r²SCAN+SOC gives ruthenium aluminide (RuAl) (space group No. 123) a ΔE<sub>f</sub> of -0.72 eV per atom. In experiments on RuAl (Pm-3m), the formation enthalpy is -120 kJ/mol.

DFT-HSE06 predicts that HgGa<sub>2</sub>Se<sub>2</sub> (mercury gallium selenide) (space group No. 166) has a ΔE<sub>f</sub> of -0.54 eV per atom.